formula & space group & theory & volume [A^3/atom] \\
\hline
Mg$_2$WTeO$_8$ & P2, no. 3 & DFT-HSE06 & 11.0 \\